First-principles data

Formula	Case	Method	Remark	Mean ICOHP of the intact back bonds to Pt before the modification (surface Pt bonded to 1 Cl of the added atoms) [eV]	Mean ICOHP of the intact back bonds to Pt after the modification (surface Pt bonded to 1 Cl of the added atoms) [eV]
Pt(111) + 5.0 Cl/nm² (adsorbed on the bare surface)	lateral cell area of 0.80 nm²	r2SCAN+rVV10	from a provisional projection; r2SCAN+rVV10's magnetism here may be an artefact	-1.08	-1.01